Calculations on O vacancy with added N near the amorphous Al2O3/amorphous InGaZn4O7 interface (5.2 Å into the a-Al2O3 from interface 1) with HISS (remark: one site in one model; a metastable level in HSE06; the same calculation in HSE06 missed its lab check) yield a +1/0 CTL referenced to the VBM of amorphous InGaZn4O7 of 2.64 eV and a 0/-1 CTL referenced to the VBM of amorphous InGaZn4O7 of 2.64 eV.
Calculations on a Zn vacancy near the interface of amorphous HfO2 on amorphous InGaZn4O7 (2.2 Å into the a-InGaZn4O7 from interface 1) with TASK (remark: one site in one model; one charge is only metastable; the glass itself may hold the carrier; the defect moves or rebonds away from this site; includes a wider rearrangement of the stack; the same calculation in HSE06 missed its lab check) yield a +2/+1 CTL referenced to the VBM of amorphous InGaZn4O7 of -0.10 eV.